First-principles data

compound; symmetry; system; method; remark; calculated band gap [eV]
Li10SiP2Se12; P42mc, no. 105; +0.5% axial strain in the [100] direction; DFT-HSE06; -; 2.4
C12H14MnN4O14; P-1, no. 2; under an applied pressure of 1 GPa; r2SCAN+rVV10; doubtful: the gap is so narrow that the bands may be crossed or inverted; 0.1
K2Zr2O5; C2/m, no. 12; same cell size and shape as K2Ti2O5; DFT-HSE06; -; 5.5
Nb8Cd; I4/mmm, no. 139; -; r2SCAN+D3(BJ)-ATM; -; 0.0
Li2TlGaSe4; Fmm2, no. 42; -; CAM-B3LYP; -; 4.1
RbK3I4; Cmmm, no. 65; -; DSH; -; 6.4
HfCr4In3; P4/mmm, no. 123; -; PBEsol+SOC; -; 0.0
La2NAs; P4/nmm, no. 129; -; DFT-HSE06; -; 0.3